Q: What does MACE-MPA-0 (machine-learned potential) give for hexagonal InPdPrPt (space group P63mc, No. 186) (remark: without LO-TO splitting)?
A: The maximum zone-center phonon frequency (no LO-TO splitting) is 153 1/cm.